First-principles data

With LDA, we obtain for the neutral sulfur vacancy (VS) in trigonal Pt2SSe3 (P3m1) (24-site supercell) a DOS near E_F (about ±0.4 eV) of 0.314 states/eV per atom. With r2SCAN, we obtain for a niobium substitutional on titanium (NbTi) in tetragonal Au2Ti (I4/mmm) (site fraction 1/9) a DOS near E_F (about ±0.4 eV) of 0.491 states/eV per atom, an electron spin polarization in an energy window around E_F of 40.84 %, a net magnetic moment of the simulation cell (spin only) of 5.059 μ_B and a largest local magnetic moment (spin contribution) of 0.470 μ_B. Calculations on the neutral sulfur vacancy (VS) in lautite (AsCuS) (24-site supercell) with r2SCAN yield a DOS near E_F (about ±0.4 eV) of 0.077 states/eV per atom. With LDA, we obtain for a phosphorus substitutional on tellurium (PTe) (site 2 of 5) in monoclinic Mo4Se3Te5 (Pm) (x_P = 20%) a DOS near E_F (about ±0.4 eV) of 0.347 states/eV per atom. Calculations on orthorhombic HfNTi (Cmmm) with WC yield a DOS near E_F (about ±0.4 eV) of 0.471 states/eV per atom. Calculations on orthorhombic Mn2NiPt (Cmmm) with revPBE yield a DOS near E_F (about ±0.4 eV) of 0.629 states/eV per atom, an electron spin polarization in an energy window around E_F of -19.25 % and a largest local magnetic moment (spin contribution) of 3.606 μ_B. Calculations on Li substituting for Ni in VPtNi (Imm2) (11.1% Li) with PBE yield a DOS near E_F (about ±0.4 eV) of 0.838 states/eV per atom. With PBE, we obtain for cubic Bi3La4 (I-43d) a DOS near E_F (about ±0.4 eV) of 1.032 states/eV per atom. With PBEsol, we obtain for tetragonal N3NbTi2 (I4/mmm) a DOS near E_F (about ±0.4 eV) of 0.425 states/eV per atom. Calculations on a nitrogen substitutional on oxygen (NO) in rhombohedral OZr3 (R-3c) (site fraction 1/8) with PBEsol yield a DOS near E_F (about ±0.4 eV) of 0.625 states/eV per atom. Calculations on BaYCu2O5 (P4/mmm) with r2SCAN yield a DOS near E_F (about ±0.4 eV) of 0.428 states/eV per atom. Calculations on orthorhombic MoNb2ReS8 (Pmm2) with r²SCAN+D3(BJ) (remark: doubtful) yield a DOS near E_F (about ±0.4 eV) of 0.228 states/eV per atom. Calculations on tetragonal BaO6RuSnSr (I-4) with PBE yield a DOS near E_F (about ±0.4 eV) of 0.344 states/eV per atom, an electron spin polarization in an energy window around E_F of -80.76 %, a largest local magnetic moment (spin contribution) of 1.390 μ_B and an E_mix (ref. Sr2RuSnO6 and Ba2RuSnO6, both I4/m) of 9.155 meV atom⁻¹. Calculations on Mn2S3O (Pmn21) with PBEsol (remark: not the ground state) yield a DOS near E_F (about ±0.4 eV) of 0.445 states/eV per atom, an electron spin polarization in an energy window around E_F of -1.31 % and a largest local magnetic moment (spin contribution) of 2.703 μ_B. Calculations on a bismuth substitutional on germanium (BiGe) in tetragonal GeIrPd (P4/nmm) (site fraction 1/8) with r2SCAN yield a DOS near E_F (about ±0.4 eV) of 0.626 states/eV per atom. Calculations on orthorhombic MoO2S2W (Cmmm) with revPBE yield a DOS near E_F (about ±0.4 eV) of 0.558 states/eV per atom. With PBEsol, we obtain for a hydrogen substitutional on nitrogen (H_N) (next to 2 Nb and 4 Ti) in orthorhombic N4NbTi2V (Pmmm) (x_H = 6.25%) a DOS near E_F (about ±0.4 eV) of 0.545 states/eV per atom. Calculations on rhombohedral CoNiSi4 (R-3m) with PBE yield a DOS near E_F (about ±0.4 eV) of 0.195 states/eV per atom. With PBE, we obtain for monoclinic Hf2Si4TiZr (Pm) a DOS near E_F (about ±0.4 eV) of 0.322 states/eV per atom. With LAK, we obtain for a neutral Cu vacancy in PtCuAl3 (P-3m1) (30-atom cell) a DOS near E_F (about ±0.4 eV) of 0.177 states/eV per atom. With AM05, we obtain for a neutral lattice vacancy (VPd) in fcc Pd (27-site supercell) (remark: doubtful: the average over energy may be far from the value at the Fermi level itself, and can even change the other way) a DOS near E_F (about ±0.4 eV) of 1.572 states/eV per atom. Calculations on CsCl-type BeCo with WC yield a DOS near E_F (about ±0.4 eV) of 0.895 states/eV per atom, an electron spin polarization in an energy window around E_F of -36.29 % and a largest local magnetic moment (spin contribution) of 0.359 μ_B. Calculations on thiospinel FeS4Sc2 with PBE (remark: doubtful) yield a DOS near E_F (about ±0.4 eV) of 0.449 states/eV per atom and an electron spin polarization in an energy window around E_F of -96.90 %. Calculations on orthorhombic AgAl4NiPt2 (Amm2) with r2SCAN yield a DOS near E_F (about ±0.4 eV) of 0.272 states/eV per atom.